Simulation summary

Formula; Symmetry; System; Functional; ΔHf [eV per atom]
Y2Ag2MgGa2; P-1; P-1 order; PET-OMat-S (machine-learned potential); -0.37
Ga3InP2As2; P3m1; -; AM05; -0.30
SnCaSeO6; P312; -; RPA@r2SCAN; -1.74
Ta4CoAl3; Cm; -; PET-OMat-S (machine-learned potential); -0.13